Calculated properties

compound & symmetry & case & method & remark & result & observed \\
\hline
Al$_6$CoRh$_2$Ru$_3$ & Immm & - & optB86b-vdW & - & density of states within about 0.4 eV of the Fermi level 0.461 states/eV per atom & - \\
IrSrBN & P4/nmm & P$_{\mathrm{N}}$ center, 1/8 substitution & mBEEF & - & density of states within about 0.4 eV of the Fermi level 0.483 states/eV per atom & - \\
ordered Cd$_{0.6}$Zn$_{0.4}$S$_{0.6}$Se$_{0.4}$ & Imm2 & neutral Li$_{\mathrm{i}}$ center, 30-atom supercell, referenced to the pure elements & PET-OMAD-S (machine-learned potential) & - & formation energy -0.69 eV & - \\
Cu$_4$YBa$_2$O$_8$ & Cmmm & Co$_{\mathrm{Cu}}$ center (site 1 of 2), 25% Co doping & GGA-PBEsol & - & density of states within about 0.4 eV of the Fermi level 0.335 states/eV per atom; spin polarisation near the Fermi level -36.46 % & - \\
ordered In$_{0.875}$Al$_{0.125}$Sb & Amm2 & neutral Al$_{\mathrm{In}}$ center (site 2 of 4), periodic cell with 32 atoms & r2SCAN+rVV10 & - & calculated widest gap near the Fermi level 0.397 eV; calculated gap between filled and empty levels 0.397 eV & - \\
SnCoFeCuGe & Pmma & - & GGA-PBEsol & - & density 8.915 g/cm³; mean distance to the nearest neighbour 2.465 Å; lattice constant a 5.158 Å; lattice constant b 3.731 Å; lattice constant c 7.155 Å; mean distance from Ge to its 6 nearest neighbours 2.413 Å & - \\
Ti$_3$WO$_8$ & C2 & N$_{\mathrm{O}}$ center (site 3 of 3), 1/24 substitution & GGA-PBEsol & - & density of states within about 0.4 eV of the Fermi level 0.578 states/eV per atom; spin polarisation near the Fermi level 17.32 %; net spin moment of the cell 2.05 μB; largest spin moment on one atom 0.191 μB & - \\
Zr3PdAu2Zn3 & P-62m & - & GGA-PBEsol & - & formation energy -0.53 eV/atom & - \\
NbTiSi & P-62m & (10-10) surface, 5.9 Å thick & PET-MAD-S 1.6 (machine-learned potential) & - & surface energy 2.66 J/m2 & - \\
NiNb$_3$Se$_6$ & P6$_3$22 & Co$_{\mathrm{Ni}}$ center, 1/4 substitution & PBEsol+DMFT & not the ground state & largest lasting moment of a d shell in the paramagnet 1.556 μB; largest instantaneous moment of a d shell 1.847 μB & - \\
Mg2ScZn9 & C2/m & neutral Sc-on-Mg antisite, 36-atom cell, from the pure elements & PET-OMat-S (machine-learned potential) & - & formation energy -0.93 eV & - \\
GaTe & R-3m & freestanding sheet, 3 layers thick & GAM & - & ionization energy 4.65 eV & GaTe (C2/m): ionisation energy 4.95 eV \\
LiHFeAsO$_5$ & P-1 & N$_{\mathrm{O}}$ center (site 4 of 5), 1/20 substitution & GGA-PBEsol & not the ground state & calculated gap between filled and empty levels 0.186 eV & - \\
Al$_3$IrMg$_2$ & P6$_3$/mmc & (10-10) surface, 4.5 Å thick & r²SCAN & - & density of states within about 0.2 eV of the Fermi level 0.549 states/eV per atom & - \\
AuPdSb$_2$ & P-3m1 & (10-10) surface, 7.4 Å thick & r²SCAN & - & work function 4.81 eV & - \\
CaAu2In2 & I4/mmm & (100) surface, 6.5 Å film & r²SCAN & - & surface energy 0.74 J/m2 & - \\
NbZrHf$_2$S$_8$ & Pm & - & rVV10 & - & formation energy -1.53 eV/atom & - \\
CdSr$_2$Ge$_2$OS$_6$ & P-42$_1$m & - & HSE & - & volume 24.4 Å³/atom & - \\
ordered Cd$_{0.875}$Zn$_{0.125}$S & Imm2 & neutral Li$_{\mathrm{i}}$ center, 32-atom supercell, referenced to the pure elements & WC & doubtful: it includes the strain energy of another functional's geometry & formation energy -0.94 eV & - \\
IrFeTa$_6$ & Pm-3 & - & BEEF-vdW & - & formation energy -0.24 eV/atom & - \\
ordered Mg$_{0.5}$Cd$_{0.5}$Se & R-3m & (11-20) surface, 7.9 Å thick & GGA-PBEsol & - & surface energy 0.61 J/m2 & - \\
Re4Al11 & P-1 & - & HSE & - & density of states within about 0.4 eV of the Fermi level 0.169 states/eV per atom & - \\
AlFe$_3$Si$_2$ & P4/mmm & - & MACE-MPA-0 (machine-learned potential) & - & volume 10.6 Å³/atom & - \\
Sn$_2$GaFe$_4$Ge & I4mm & - & BEEF-vdW & doubtful: it includes the strain energy of another functional's geometry & formation energy 0.21 eV/atom & - \\